Simulation summary

r2SCAN meta-GGA predicts that a Ga vacancy near the interface of Si3N4 on the polar faces of Al0.25Ga0.75N (0.7 Å into the Al0.25Ga0.75N from interface 1, the metal face, (0001), of Al0.25Ga0.75N against Si3N4, at a site bonded to 4 N) (remark: one site in one model; one charge is only metastable; includes a wider rearrangement of the stack; the same calculation in HSE06 missed its lab check) has a transition level above valence band of Al0.25Ga0.75N (+2/+1) of -0.02 eV.
HSE06 hybrid DFT predicts that Ga replacing Al near the interface between an Al₂O₃ overlayer and Al₀.₂₅Ga₀.₇₅N(0001) (Al₂O₃/Al₀.₂₅Ga₀.₇₅N interface #1 (Ga-polar, (0001)), 4.8 Å on the amorphous Al₂O₃ side, bonded to 4 O) (remark: one site in one model; one charge is only metastable; the glass itself may hold the carrier; this method missed its lab check) has a transition level above valence band of Al0.25Ga0.75N (0/-1) of 4.19 eV, a transition level below conduction band of Al0.25Ga0.75N (0/-1) of -0.47 eV, a transition level above valence band of amorphous Al2O3 (0/-1) of 4.79 eV, a transition level below conduction band of amorphous Al2O3 (0/-1) of 0.64 eV, a transition level above valence band of Al0.25Ga0.75N (0/-2) of 3.79 eV and a transition level below conduction band of Al0.25Ga0.75N (0/-2) of -0.08 eV.
TASK predicts that N-on-O substitution near the SiO₂/polar Al₀.₂₅Ga₀.₇₅N interfaces (SiO₂/Al₀.₂₅Ga₀.₇₅N interface #2 (N-polar, (0001̄)), 1.2 Å on the amorphous SiO₂ side, bonded to 2 Si) (remark: one site in one model; a metastable level in HSE06; the same calculation in HSE06 missed its lab check) has a transition level above valence band of Al0.25Ga0.75N (0/-1) of 1.32 eV.